Computed values

AlB3O6 (P21/c) | r2SCAN+rVV10 | shear modulus: 52 GPa | Young's modulus: 128 GPa
sodium metavanadate (Pnma) | r2SCAN | formation energy: -2.5 eV/atom; vs measured: NaVO3 (C2/c): formation enthalpy = -274.04 kcal/mol (298 K)
CoPSe (P213) | HSE06 | calculated band gap: 1.7 eV
rubidium chromium chloride (RbCrCl3) (C2/c) | r2SCAN+rVV10 | density: 3.15 g/cm³ | energy above competing phases: 17 meV/atom | cohesive energy: 3.54 eV/atom
TiGeTeSe2 (Pnma) | r2SCAN+D4 | net magnetic moment: 0.0 μB/atom
lanthanum yttrium chloride (La2YCl9) (P63) | HSE06 | net magnetic moment: 0.0 μB/atom
Sr4Ni2O3(AsO4)2 (R-3m) | r2SCAN | density: 5.25 g/cm³ | energy above competing phases: 73 meV/atom | cohesive energy: 5.03 eV/atom
Na2Pt (I4/mcm) | PBE | calculated band gap: 0.0 eV
sodium lithium scandium antimonide (Na2LiScSb2) (P-4m2) | r2SCAN | net magnetic moment: 0.0 μB/atom
cesium lanthanum tantalum oxide (CsLaTa2O7) (P4/mmm) | r2SCAN+rVV10 | bulk modulus: 91 GPa
NiMnOF2 (P-1) | r2SCAN+U | net magnetic moment: 0.6 μB/atom
Al(SeO3)Br·6H2O (R3) | HSE06 | calculated band gap: 6.1 eV
aluminum antimonate (I41md) | PBE | net magnetic moment: 0.0 μB/atom
Na3Bi5O12 (Pm) | the learned potential PET-MAD, at its own relaxed structure and not DFT's | volume, as a learned potential alone relaxes it: 13.93 Å³ per atom | formation energy, as a learned potential alone relaxes it: -1.242 eV per atom | energy above rivals, as a learned potential alone relaxes it: 40 meV per atom
silicon diarsenide (P3) | r2SCAN+rVV10 | calculated band gap: 0.0 eV
rubidium silver oxide (RbAgO2) (Cmcm) | HSE06 | calculated band gap: 2.8 eV
La9Hg3N4 (P4/mmm), no spin | r2SCAN | shear modulus: 39 GPa | Young's modulus: 101 GPa
cesium chromium telluride (CsCr3Te3) (P63/m) | PBE | volume: 28 Å³/atom
manganese tungsten chloride (Mn3W2Cl12) (C2/m) | r2SCAN+U+rVV10 | calculated band gap: 3.6 eV
BaBeSi2Te6 (P1) | r2SCAN+rVV10 | density: 5.11 g/cm³ | energy above competing phases: 30 meV/atom | cohesive energy: 3.63 eV/atom
Al(OH)F2 (I41/amd) | r2SCAN+rVV10 | density: 2.33 g/cm³ | energy above competing phases: 26 meV/atom | cohesive energy: 5.10 eV/atom
PbFCl-type EuOCl (P4/nmm) | r2SCANh | calculated least direct gap: 1.53 eV | density: 6.37 g/cm³; vs measured: density = 6.42 g/cm³
ScGa3 (Pmmn) | r2SCAN | formation energy: -0.4 eV/atom
Cl2O·H2O (Imm2) | r2SCAN+D4 | density: 1.50 g/cm³ | energy above competing phases: 168 meV/atom